First-principles data

Compound & Case & Method & Remark & Energy required for desorption of the etch product [eV] \\
\hline
AlF$_{3}$/α-AlF$_{3}$(01-12) with one AlF$_{3}$ unit added & reaction Al(NMe2)3* → Al(NMe2)3(g) at the added Al atom (originally bonded to 5 F), 1.92 nm² surface cell & HSE06-D3(BJ)//r²SCAN+rVV10 & not checked against measurements & 3.85 \\
chlorinated monoclinic HfO2(-111), with 9.2 Cl per nm² & reaction Hf(en)* + 4 Cl* → Hf vacancy + HfCl4(en)(g) (en = ethylenediamine) at a top Hf atom (originally bonded to 4 O and 3 Cl), 1.31 nm² cell & rev-vdW-DF2//r²SCAN+rVV10 & not checked against measurements; includes the strain of a crowded layer; may include a rearrangement of the surface & 1.43 \\
β-ZrF$_{4}$ (100) facet & reaction ZrH2* + 2 F* → Zr vacancy + ZrH2F2(g) at a top Zr atom (originally bonded to 6 F), 1.54 nm² surface cell & ωB97M-V//r²SCAN+rVV10 & not checked against measurements & 3.50 \\
fluorinated α-Al2O3(0001), with 10.2 F per nm² & reaction Al(py)2* + 3 F* → Al vacancy + AlF3(py)2(g) (py = pyridine) at a top Al atom (originally bonded to 3 F and 3 O), in a rebuilt form of the surface, 1.37 nm² cell & ωB97M-V//r²SCAN+rVV10 & not checked against measurements; a state may be metastable; the starting site has a lower form; the surface has many rebuilt forms, and lower ones may exist & 5.16 \\
clean (111) surface of bixbyite In$_{2}$O$_{3}$ & reaction In(acac)3* + 3 H* (on O) → In vacancy holding 3 H + In(acac)3(g) at a top In atom (originally bonded to 5 O), 1.78 nm² surface cell & r²SCAN+rVV10 & not checked against measurements; a state may be metastable; crowded by its periodic images & 3.45 \\
β-ZrF$_{4}$ (-111) facet & reaction Zr(C2H5)2* + 2 F* → Zr vacancy + ZrF2(C2H5)2(g) at a top Zr atom (originally bonded to 6 F), 1.80 nm² surface cell & ωB97M-V//r²SCAN+rVV10 & not checked against measurements & 2.30 \\
bare (010) surface of β-Ga$_{2}$O$_{3}$ & reaction GaCl3(NH3)2* + 3 H* (on O) → Ga vacancy holding 3 H + GaCl3(NH3)2(g) at a top Ga atom (originally bonded to 3 O), 1.37 nm² surface cell & HSE06-D3(BJ)//r²SCAN+rVV10 & not checked against measurements; a state may be metastable; the surface is metastable, as it has a lower form & 3.51 \\